DFT results

crystal, case, functional, remark, result
reaction Ru(CH2CHCH2)2(cod)* → Ru(CH2CHCH2)(CH2CCH2)(cod)* + H* on Ru(0001) precovered with 7.5 NH per nm², "1.59 nm² cell, cod: 1,5-cyclooctadiene", r2SCAN+rVV10//rev-vdW-DF2, the same calculation in rev-vdW-DF2 missed its lab check on clean surfaces' barriers; the layer has a lower arrangement that the search missed; any barrier to entering the layer is left out, transition-state energy referenced to the vapour-phase reactant -0.62 eV
reaction CH4* → CH3* + H* on Si-terminated C54-TiSi2(111) precovered with 10.3 CH3 per nm², 1.36 nm² cell, optB88-vdW//rev-vdW-DF2, "the same calculation in rev-vdW-DF2 missed its lab check on clean surfaces' barriers; the layer has a lower arrangement that the search missed; the barrier may be too high, as the path starts above the reactants' lowest state; the surface itself rearranges; counts from the reactant's rearranged layer; the top may be too high, as its layer is in a higher form than the reactant's; may include a further rebuilding of the surface", "transition-state energy referenced to the vapour-phase reactant 2.89 eV; ΔE_a,app (covered − clean), with gas-phase reference states 1.60 eV"
the reaction IrCl(CO)3* → IrCl(CO)2* + CO* on Ir(111) precovered with 15.5 Zn per nm², 1.03 nm² cell, r2SCAN+rVV10//rev-vdW-DF2, "the same calculation in rev-vdW-DF2 missed its lab check on clean surfaces' barriers; the barrier may be too high, as the path starts above the reactants' lowest state; the path may rise further; only an estimate, as no saddle converged; further bonds break past the saddle", transition-state energy referenced to the vapour-phase reactant -0.21 eV
the reaction AlH(CH3)2* → AlH(CH3)* + CH3* on Al/Ni-terminated NiAl(110) precovered with 2.4 (Cp) per nm², 1.64 nm² cell, rev-vdW-DF2, this method missed its lab check on clean surfaces' barriers; the search may have missed a lower arrangement of the layer; any barrier to entering the layer is left out, transition-state energy referenced to the vapour-phase reactant -1.11 eV
RuF5* → RuF4* + F* on the Al-terminated RuAl(100) surface with 5.6 CH3/nm² preadsorbed, 1.07 nm² cell, rev-vdW-DF2, "this method missed its lab check on clean surfaces' barriers; the layer rearranges into a higher form than its reference, and a lower one may exist; any barrier to entering the layer is left out", transition-state energy referenced to the vapour-phase reactant -6.79 eV
elementary step MoOCl4* → MoCl4* + O* on Al-covered Mo(321) with 5.4 preadsorbed Al atoms per nm², 1.11 nm² cell, RPBE//rev-vdW-DF2, -, transition-state energy referenced to the vapour-phase reactant -2.72 eV
reaction Cu(P(CH3)3)(Cp)* → Cu(Cp)* + P(CH3)3* on Al-terminated θ-CuAl2(001) precovered with 2.7 CH3CH(CH2)CH3 per nm², 1.83 nm² cell, optB88-vdW//rev-vdW-DF2, "the same calculation in rev-vdW-DF2 missed its lab check on clean surfaces' barriers; the surface itself rearranges; the layer rearranges into a higher form than its reference, and a lower one may exist; the search may have missed a lower arrangement of the layer", "transition-state energy referenced to the vapour-phase reactant -1.72 eV; ΔE_a,app (covered − clean), with gas-phase reference states -0.14 eV"
reaction Co(iPr-dad)2* → Co(iPr-dad)* + iPr-dad* on Co/Si-terminated CoSi(100) precovered with 3.8 I per nm², "1.56 nm² cell, iPr-dad: 1,4-diisopropyl-1,4-diazabutadiene", rev-vdW-DF2, "this method missed its lab check on clean surfaces' barriers; the barrier may be too high, as the path starts above the reactants' lowest state; the search may have missed a lower arrangement of the layer; a lower path may have been missed; any barrier to entering the layer is left out; DFT didn't follow the whole path", transition-state energy referenced to the vapour-phase reactant -0.87 eV
formation of Rh(acac)2* + acac* from Rh(acac)3* on Rh(100), acac: acetylacetonate, RPBE//rev-vdW-DF2, DFT didn't follow the whole path, transition-state energy referenced to the vapour-phase reactant 1.64 eV
"HCN* ⟶ CH* + N* on a 2.0 nm⁻² N-precovered, Si-terminated NbSi2(10-12) surface", 1.53 nm² cell, rev-vdW-DF2, this method missed its lab check on clean surfaces' barriers; the surface itself rearranges; the search may have missed a lower arrangement of the layer; any barrier to entering the layer is left out, transition-state energy referenced to the vapour-phase reactant -1.09 eV
reaction Sc(MeCp)3* → Sc(cyclo[C(CH2)CHCHCHCH])(MeCp)2* + H* on Al/Sc-terminated Al3Sc(111) precovered with 6.9 CH3 per nm², 2.03 nm² cell, RPBE//rev-vdW-DF2, "the surface itself rearranges; the layer rearranges into a higher form than its reference, and a lower one may exist", transition-state energy referenced to the vapour-phase reactant 2.90 eV
the reaction Si3H8* → SiH3SiH2* + SiH3* on Si-terminated tetragonal MoSi2(112) precovered with 3.6 (Cp) per nm², 1.65 nm² cell, RPBE//rev-vdW-DF2, "the barrier may be too high, as the path starts above the reactants' lowest state; the layer rearranges into a higher form than its reference, and a lower one may exist; the search may have missed a lower arrangement of the layer", transition-state energy referenced to the vapour-phase reactant 2.92 eV